HSEsol gives AlIn6Sb7 (space group Cm) a calculated largest energy gap near the Fermi level of 0.369 eV and a calculated HOMO-LUMO energy gap ΔEHL of 0.369 eV.
r²SCAN gives the (100) face of VTiAs (space group P4/nmm) (thickness t = 7.1 Å) a work function φ of 4.01 eV.
MGGAC predicts that PbCsSe3 (space group P-1) (remark: doubtful) has a direction-averaged hole mass mh (harmonic mean) of 0.875 mₑ.
rev-vdW-DF2 predicts that a Bi atom occupying a Se lattice site (next to 2 Ti and 1 Zr) in ordered Zr0.5Ti0.5Se2 (space group P2/m) (1-in-16 replacement) has an average DOS within approximately ±0.4 eV of the Fermi level of 0.406 states/eV per atom.
PBEsol predicts that the (100) surface of LaPt3Sb (space group I4mm) (8.3 Å film) has a work function φ of 3.89 eV.
PET-OMat-S (machine-learned potential) predicts that the (100) face of AuPd5 (space group Cmmm) (thickness t = 7.8 Å) has a surface energy of 1.44 J/m^2.
HSE12+SOC predicts that the (010) face of InSrClBr2 (space group P21/m) (thickness t = 7.1 Å) has a calculated Eg^dir of 4.421 eV.
LDA predicts that the (010) face of AgPd5Ca6 (space group Cmmm) (thickness t = 14.9 Å) (remark: doubtful: it includes the strain energy of another functional's geometry) has a surface energy of 1.02 J/m^2.
PBEsol gives a neutral Sc vacancy defect in Sn3CoIr2Sc3 (space group P-62m) (27-atom supercell, referenced to the pure elements) a defect formation enthalpy ΔHf of 3.75 eV.
r²SCAN gives a neutral S vacancy defect in SnAg2RaS4 (space group I222) (32-atom host supercell) an average outward displacement of the defect's nearest neighbors of -0.396 Å and a maximum change in position of a host atom of 0.508 Å.
r²SCAN gives a neutral F interstitial in VSrNaF6 (space group P312) (27-atom host supercell) a maximum change in position of a host atom of 0.771 Å.
r²SCAN gives the (010) face of Sn3Au3K (space group Pmmn) (thickness t = 11.5 Å) an average DOS within approximately ±0.2 eV of the Fermi level of 0.358 states/eV per atom.
r²SCAN predicts that the (010) face of Al2GaAs2Sb (space group Imm2) (thickness t = 6.2 Å) has a surface energy of 0.88 J/m^2.
r²SCAN gives a thin (100)-oriented layer of CrMoW (thickness ≈ 9 Å, indices referred to the ordered cell, Fe substituted for the outermost Cr) (remark: doubtful) a work function φ of 3.88 eV.
HSE06 predicts that La substituting for Ba (12-fold site) in Ba4As (space group R-3m) (1 in 28) has a substitution energy of 1.13 eV.
BEEF-vdW gives a neutral P-on-Al antisite defect (site 4 of 5) in Al5InP3Sb3 (space group P3m1) (48-atom supercell, referenced to the pure elements) (remark: doubtful) a defect formation enthalpy ΔHf of 1.89 eV.
HISS gives the (100) face of PdTa8 (space group I4/mmm) (thickness t = 14.4 Å) a work function φ of 3.83 eV.
PBEsol gives a Br atom occupying a B lattice site (site 4 of 4) in B3Si (space group Imma) (1-in-48 replacement) a substitution energy of 6.43 eV.
HSE06 gives the (11-20) face of SnNiMn (space group P63/mmc) (thickness t = 8.6 Å) a work function φ of 4.40 eV.
PBEsol+DMFT gives A15 PdV3 (space group Pm-3n) a largest persistent d-electron local moment in the paramagnet of 0.388 μB, a largest instantaneous d-shell moment m_inst of 1.950 μB and a mass enhancement m*/m of 1.406.
B3PW91 gives Gd substituting for La in LaTaO4 (space group Cmc21) (1 in 4) a calculated largest energy gap near the Fermi level of 5.106 eV, a calculated HOMO-LUMO energy gap ΔEHL of 5.106 eV, a total spin moment ms of the cell of 7 μB and a largest local magnetic moment (spin contribution) of 6.832 μB.
B1WC gives a neutral I interstitial in TlAgI2 (space group I4/mcm) (32-atom host supercell) a calculated largest energy gap near the Fermi level of 1.181 eV, a calculated HOMO-LUMO energy gap ΔEHL of 1.181 eV, a total spin moment ms of the cell of 1 μB and a largest local magnetic moment (spin contribution) of 0.316 μB.
PBEsol gives the (10-10) face of GaZr3Hf3Sb2 (space group P-62m) (thickness t = 19.5 Å) a work function φ of 3.79 eV.
MS1 predicts that the (100) face of UNCl (space group P4/nmm) (thickness t = 3.8 Å) has a largest local magnetic moment (spin contribution) of 1.979 μB.